Computed values

- the reaction Hf(MeCp)2(NH2)* → Hf(MeCp)2* + NH2* on Hf/N-terminated HfN(100): rev-vdW-DF2 stretched Hf-N bond length in the TS geometry (bond breaking) 3.20 angstrom, modulus of the imaginary harmonic frequency of the transition structure on a rigid slab 216 cm^-1, net Bader charge on the adsorbate in the activated complex -0.70 e, ZPE correction to E_a,fwd -0.10 eV